Simulation summary

At the r²SCAN level, ordered Na0.8Li0.2H [Immm] shows a volume of 12.7 Å³/atom. At the r²SCAN level, Mg2Cr5C3 [P21/m] shows a volume of 11.6 Å³/atom.